Calculated properties

InGaZnO$_{4}$ in the amorphous phase, O atom (bonded to 2 In, 1 Ga and 1 Zn; 3.15 Å from the defect) at an O vacancy (charge +2; the missing O was bonded to 1 In and 2 Ga; nearest metals Ga at 1.9 Å, Ga at 2.2 Å, In at 2.3 Å, Zn at 2.8 Å and Zn at 2.9 Å) | r²SCAN (remark: not checked against measurements; a learned potential made the glass; without the cell's charged background, about 0.2 eV higher per unit of positive charge; with the core hole its sign may differ) | initial-state O 1s binding-energy shift (relative to its element's mean in the defect-free film): 0.12 eV | initial-state O 1s binding-energy shift (relative to the same atom without the defect): 0.16 eV
amorphous mixed oxide of indium, gallium and zinc in the atomic proportions 2:1:1, O atom (bonded to 2 In and 2 Zn; 3.13 Å from the defect) at an O vacancy holding two H (charge 0; as two H on metals; the missing O was bonded to 2 In and 2 Zn; nearest metals Zn at 2.0 Å, In at 2.1 Å, In at 2.2 Å, Zn at 2.5 Å and Zn at 3.4 Å) | r²SCAN (remark: not checked against measurements; a learned potential made the glass; with the core hole its sign may differ) | initial-state O 1s binding-energy shift (relative to its element's mean in the defect-free film): 0.38 eV | initial-state O 1s binding-energy shift (relative to the same atom without the defect): 0.29 eV
amorphous mixed oxide of indium, gallium and zinc in the atomic proportions 1:1:4, O atom (bonded to 2 Ga and 2 Zn; 3.09 Å from the defect) at interstitial H (charge -1; as a hydroxyl; nearest metals Zn at 2.4 Å, Zn at 2.5 Å, Ga at 2.5 Å, Ga at 2.8 Å and In at 3.2 Å) | r²SCAN (remark: not checked against measurements; a learned potential made the glass; it may ionize in a larger cell; metals trap two of the electrons, and in HSE06 such forms are almost never as stable as charge +1; includes a lasting rearrangement of the glass; without the cell's charged background, about 0.2 eV higher per unit of positive charge; with the core hole its sign may differ) | initial-state O 1s binding-energy shift (relative to its element's mean in the defect-free film): 0.26 eV | initial-state O 1s binding-energy shift (relative to the same atom without the defect): -0.19 eV
amorphous In-Ga-Zn oxide (In:Ga:Zn = 3:1:1), O atom (of a hydroxyl; neighbours In at 2.20 Å (which has 6 O), In at 2.24 Å (6 O); H at 0.970 Å; 0.97 Å from the defect) at interstitial H (charge -1; as a hydroxyl; nearest metals In at 2.6 Å, In at 2.6 Å, In at 3.2 Å, Ga at 3.3 Å and Zn at 3.7 Å) | r²SCAN (remark: not checked against measurements; a learned potential made the glass; metals trap two of the electrons, and in HSE06 such forms are almost never as stable as charge +1; without the cell's charged background, about 0.2 eV higher per unit of positive charge; with the core hole its sign may differ) | initial-state O 1s binding-energy shift (relative to its element's mean in the defect-free film): 0.73 eV | initial-state O 1s binding-energy shift (relative to the same atom without the defect): 1.12 eV
amorphous mixed oxide of indium, gallium and zinc in the atomic proportions 1:1:2, O atom (bonded to 2 In and 2 Zn; 2.96 Å from the defect) at interstitial H (charge -1; as H on metal; nearest metals Zn at 1.7 Å, In at 2.1 Å, Zn at 2.3 Å, Ga at 2.6 Å and In at 3.2 Å) | r²SCAN (remark: not checked against measurements; a learned potential made the glass; usually not the lowest form at this charge; without the cell's charged background, about 0.2 eV higher per unit of positive charge; with the core hole its sign may differ) | initial-state O 1s binding-energy shift (relative to its element's mean in the defect-free film): -0.32 eV | initial-state O 1s binding-energy shift (relative to the same atom without the defect): 0.00 eV
amorphous In-Ga-Zn oxide (In:Ga:Zn = 2:1:2), O atom (bonded to 1 In, 1 Ga and 2 Zn; 2.73 Å from the defect) at an O vacancy holding one H (charge -1; as H on metal; the missing O was bonded to 2 In, 1 Ga and 1 Zn; nearest metals Zn at 1.9 Å, In at 2.0 Å, In at 2.5 Å, Ga at 2.6 Å and Zn at 3.2 Å) | r²SCAN (remark: not checked against measurements; a learned potential made the glass; metals trap two of the electrons, and in HSE06 such forms are almost never as stable as charge +1; without the cell's charged background, about 0.2 eV higher per unit of positive charge; with the core hole its sign may differ) | initial-state O 1s binding-energy shift (relative to its element's mean in the defect-free film): 0.34 eV | initial-state O 1s binding-energy shift (relative to the same atom without the defect): 0.10 eV
amorphous In-Ga oxide (In:Ga = 1:5), O atom (bonded to 2 Ga; to 3 Ga without the defect; 1.85 Å from the defect) at an O vacancy (charge +2; the missing O was bonded to 3 Ga; nearest metals Ga at 2.1 Å, Ga at 2.6 Å, Ga at 2.7 Å, Ga at 3.1 Å and Ga at 3.4 Å) | r²SCAN (remark: not checked against measurements; a learned potential made the glass; includes a lasting rearrangement of the glass; without the cell's charged background, about 0.2 eV higher per unit of positive charge; with the core hole its sign may differ) | initial-state O 1s binding-energy shift (relative to its element's mean in the defect-free film): -0.69 eV | initial-state O 1s binding-energy shift (relative to the same atom without the defect): 0.01 eV
amorphous In-Ga oxide (In:Ga = 3:1), O atom (bonded to 2 In and 2 Ga; to 2 In and 1 Ga without the defect; 3.19 Å from the defect) at an O vacancy (charge 0; the missing O was bonded to 2 In and 1 Ga; nearest metals Ga at 1.6 Å, In at 2.0 Å, In at 2.6 Å, In at 2.9 Å and In at 3.7 Å) | r²SCAN (remark: not checked against measurements; a learned potential made the glass; with the core hole its sign may differ) | initial-state O 1s binding-energy shift (relative to its element's mean in the defect-free film): 0.28 eV | initial-state O 1s binding-energy shift (relative to the same atom without the defect): 0.04 eV
amorphous Ga-Zn oxide (Ga:Zn = 1:1), O atom (bonded to 2 Ga and 1 Zn; 3.85 Å from the defect) at an O vacancy holding two H (charge +2; as one H on metal and a hydroxyl; the missing O was bonded to 2 Ga and 1 Zn; nearest metals Ga at 1.7 Å, Ga at 2.1 Å, Zn at 2.2 Å, Zn at 3.3 Å and Zn at 3.5 Å) | r²SCAN (remark: not checked against measurements; a learned potential made the glass; without the cell's charged background, about 0.2 eV higher per unit of positive charge; with the core hole its sign may differ) | initial-state O 1s binding-energy shift (relative to its element's mean in the defect-free film): 0.19 eV | initial-state O 1s binding-energy shift (relative to the same atom without the defect): 0.03 eV
amorphous mixed oxide of indium, gallium and zinc in the atomic proportions 10:1:1, O atom (bonded to 3 In; to 4 In without the defect; 3.00 Å from the defect) at an O vacancy (charge +2; the missing O was bonded to 2 In and 1 Ga; nearest metals In at 2.0 Å, In at 2.2 Å, Ga at 2.3 Å, In at 3.6 Å and Zn at 3.8 Å) | r²SCAN (remark: not checked against measurements; a learned potential made the glass; includes a lasting rearrangement of the glass; without the cell's charged background, about 0.2 eV higher per unit of positive charge; with the core hole its sign may differ) | initial-state O 1s binding-energy shift (relative to its element's mean in the defect-free film): -0.18 eV | initial-state O 1s binding-energy shift (relative to the same atom without the defect): -0.49 eV
amorphous Ga-Zn oxide (Ga:Zn = 5:1), O atom (bonded to 3 Ga; 3.15 Å from the defect) at an O vacancy holding two H (charge +2; as one H on metal and a hydroxyl; the missing O was bonded to 3 Ga; nearest metals Ga at 1.8 Å, Ga at 1.9 Å, Ga at 2.2 Å, Ga at 3.4 Å and Ga at 3.7 Å) | r²SCAN (remark: not checked against measurements; a learned potential made the glass; without the cell's charged background, about 0.2 eV higher per unit of positive charge; with the core hole its sign may differ) | initial-state O 1s binding-energy shift (relative to its element's mean in the defect-free film): 0.67 eV | initial-state O 1s binding-energy shift (relative to the same atom without the defect): 0.18 eV
amorphous mixed oxide of indium, gallium and zinc in the atomic proportions 1:4:1, O atom (bonded to 3 Ga; to 3 Ga and 1 Zn without the defect; 2.71 Å from the defect) at an O vacancy (charge +2; the missing O was bonded to 1 In and 2 Ga; nearest metals Ga at 2.6 Å, In at 2.7 Å, Ga at 3.1 Å, Ga at 3.3 Å and Zn at 3.4 Å) | r²SCAN (remark: not checked against measurements; a learned potential made the glass; includes a lasting rearrangement of the glass; without the cell's charged background, about 0.2 eV higher per unit of positive charge; with the core hole its sign may differ) | initial-state O 1s binding-energy shift (relative to its element's mean in the defect-free film): 0.60 eV | initial-state O 1s binding-energy shift (relative to the same atom without the defect): 0.03 eV
amorphous ternary oxide containing indium and zinc in a mole ratio of 1 to 5, O atom (bonded to 4 Zn; to 5 Zn without the defect; 3.43 Å from the defect) at interstitial H (charge +1; as a hydroxyl; nearest metals Zn at 2.4 Å, Zn at 2.4 Å, Zn at 2.6 Å, Zn at 2.7 Å and Zn at 2.7 Å) | r²SCAN (remark: not checked against measurements; a learned potential made the glass; without the cell's charged background, about 0.2 eV higher per unit of positive charge; with the core hole its sign may differ) | initial-state O 1s binding-energy shift (relative to its element's mean in the defect-free film): -0.52 eV | initial-state O 1s binding-energy shift (relative to the same atom without the defect): 0.25 eV
amorphous Ga2O3, O atom (bonded to 3 Ga; 2.62 Å from the defect) at an O vacancy holding two H (charge 0; as two H on metals; the missing O was bonded to 3 Ga; nearest metals Ga at 1.8 Å, Ga at 1.8 Å, Ga at 2.5 Å, Ga at 3.1 Å and Ga at 3.5 Å) | r²SCAN (remark: not checked against measurements; a learned potential made the glass; with the core hole its sign may differ) | initial-state O 1s binding-energy shift (relative to its element's mean in the defect-free film): -0.13 eV | initial-state O 1s binding-energy shift (relative to the same atom without the defect): 0.00 eV
amorphous mixed oxide of indium, gallium and zinc in the atomic proportions 1:3:6, O atom (bonded to 1 In and 3 Zn; 3.40 Å from the defect) at interstitial H (charge -1; as a hydroxyl; nearest metals Zn at 2.5 Å, Zn at 2.6 Å, In at 2.7 Å, Ga at 3.0 Å and Zn at 3.0 Å) | r²SCAN (remark: not checked against measurements; a learned potential made the glass; it may ionize in a larger cell; metals trap two of the electrons, and in HSE06 such forms are almost never as stable as charge +1; includes a lasting rearrangement of the glass; without the cell's charged background, about 0.2 eV higher per unit of positive charge; with the core hole its sign may differ) | initial-state O 1s binding-energy shift (relative to its element's mean in the defect-free film): -0.47 eV | initial-state O 1s binding-energy shift (relative to the same atom without the defect): -0.51 eV
amorphous In-Zn oxide (In:Zn = 1:1), O atom (bonded to 2 In and 2 Zn; 2.72 Å from the defect) at an O vacancy holding two H (charge +2; as one H on metal and a hydroxyl; the missing O was bonded to 2 In and 1 Zn; nearest metals Zn at 1.9 Å, In at 2.0 Å, In at 2.3 Å, In at 3.2 Å and In at 3.4 Å) | r²SCAN (remark: not checked against measurements; a learned potential made the glass; without the cell's charged background, about 0.2 eV higher per unit of positive charge; with the core hole its sign may differ) | initial-state O 1s binding-energy shift (relative to its element's mean in the defect-free film): 0.36 eV | initial-state O 1s binding-energy shift (relative to the same atom without the defect): 0.19 eV